DFT results

Within r2SCANh, La3Ga5SiO14 (lanthanum gallium silicate) in P3 is found to have a volume of 12.7 Å³/atom.

Within phonons alone in r2SCAN, at 300 K, Ga3Cu7Th2 in P2/m is found to have a mean free path of electrons at 300 K in r2SCAN of 6.4 nm.

Within r2SCAN+rVV10, the (121) surface of Sr2SnBi2 in Immm is found to have a surface energy of 0.54 J/m2.

Sr2GeO4 in P21/c was studied in the Bethe-Salpeter equation (on r2SCAN's bands, from G0W0's gap), where its computed photon energy of the first bright exciton (counted from G0W0's gap) equals 5.95 eV.

Within DFT-HSE06, ScGaB2O6 in R-3 (temperature: 300) is found to have a lattice thermal conductivity in its best direction at 300 K by the Boltzmann equation in HSE06 of 14.54 W/(m K), a mean lattice thermal conductivity with one isotope of each element at 300 K by the Boltzmann equation in HSE06 of 13.99 W/(m K), a share of the heat-carrying phonons' scattering that is by four-phonon collisions at 300 K by the Boltzmann equation in HSE06 of 3.0 %, a free path beyond which half of the heat is carried at 300 K by the Boltzmann equation in HSE06 of 37.6 nm, a lattice thermal conductivity along a at 300 K by the Boltzmann equation in HSE06 of 14.54 W/(m K) and a lattice thermal conductivity along b at 300 K by the Boltzmann equation in HSE06 of 14.54 W/(m K).

In3Rh4Mn in P4/mmm was studied in DFT-r2SCAN, where its volume equals 15.9 Å³/atom.

Sn3Ba2O8 in C2/m was studied in DFT-r2SCAN, where its magnetic moment equals 0.00 μB/atom.

GeSi3O8 in P3221 was studied in DFT-r2SCAN, where its density equals 3.07 g/cm³, its energy above competing phases equals 22 meV/atom and its cohesive energy equals 6.08 eV/atom.

The (0 0 1) face of PtNiGe2 in P21/m (nonmagnetic calculation) was studied in DFT-r2SCAN, where its surface energy equals 1.37 J/m2.

ThBa6O8 in Fm-3m was studied in Boltzmann equation in r2SCAN, where its share of the lattice thermal conductivity that is tunnelling between modes at 300 K by the Boltzmann equation in r2SCAN equals 23.78 %, its ratio of the best direction's lattice thermal conductivity to the worst's at 300 K by the Boltzmann equation in r2SCAN equals 1.00, its lattice thermal conductivity in its worst direction at 300 K by the Boltzmann equation in r2SCAN equals 1.60 W/(m K), its mean width of the phonons, as a share of their frequency, at 300 K by the Boltzmann equation in r2SCAN equals 7.89 % and its mean lattice thermal conductivity in r2SCAN at 300 K equals 1.6 W/(m K).

LiV2N3 in C2/m was studied in DFT-r2SCAN, where its bulk modulus equals 236 GPa.

Within DFT-r2SCAN, the (10-13) face of W5N6 in P63/mcm is found to have a surface energy of 2.79 J/m2.